DFT results

CoIn4 (space group Pm-3m) by rev-vdW-DF2 => density of states within about 0.2 eV of the Fermi level 0.471 states/eV per atom
Hf2CB (space group P4/nmm, #129) by GAM => density of states within about 0.2 eV of the Fermi level 0.333 states/eV per atom